Calculated properties

Compound; Case; Method; Remark; Result
initially clean rutile SnO2(110) with 0.8 adsorbed HF molecules per nm²; 1.29 nm² slab cell; r2SCAN+rVV10; sensitive to the slab's thickness; "Q_Bader (mean, before modification) of surface O that ends up bonded to 1 added H -1.22 e; mean Bader charge of surface O bonded to 1 added H, after modification -1.26 e; average backbond length to Sn before the modification for surface O bound to 1 of the added H (intact backbonds only) 1.978 angstrom; avg. O-Sn back bond length, modified surface, intact bonds, surface O with 1 added H 2.114 angstrom"
O-covered InP(110) at a coverage of 12.2 O atoms/nm², starting from the clean surface; 1.47 nm² slab cell; r2SCAN+rVV10; a rebuilt layer, which a real surface needn't reach; "Q_Bader (mean, before modification) of surface In that ends up bonded to 1 added O 0.92 e; mean Bader charge of surface In bonded to 1 added O, after modification 1.18 e; average backbond length to P before the modification for surface In bound to 1 of the added O (intact backbonds only) 2.556 angstrom; avg. In-P back bond length, modified surface, intact bonds, surface In with 1 added O 2.540 angstrom"
SrO-terminated tetragonal SrTiO3 (001), originally clean, after adsorbing 7.4 HCl per square nanometre; 1.21 nm² slab cell; r2SCAN+rVV10; a rebuilt layer, which a real surface needn't reach; "Q_Bader (mean, before modification) of surface Sr that ends up bonded to 2 added Cl 1.61 e; mean Bader charge of surface Sr bonded to 2 added Cl, after modification 1.63 e; average backbond length to O before the modification for surface Sr bound to 2 of the added Cl (intact backbonds only) 2.668 angstrom; avg. Sr-O back bond length, modified surface, intact bonds, surface Sr with 2 added Cl 2.663 angstrom"
β-Si3N4(0001) with 6.0 OH and 6.0 NH per nm², after adsorbing 5.3 HF per nm²; 1.50 nm² cell; r2SCAN+rVV10; "a rebuilt layer, which a real surface needn't reach; the starting surface has a lower form"; "Q_Bader (mean, before modification) of surface N that ends up bonded to 1 added H -2.41 e; mean Bader charge of surface N bonded to 1 added H, after modification -2.02 e; average backbond length to Si before the modification for surface N bound to 1 of the added H (intact backbonds only) 1.726 angstrom; avg. N-Si back bond length, modified surface, intact bonds, surface N with 1 added H 1.695 angstrom"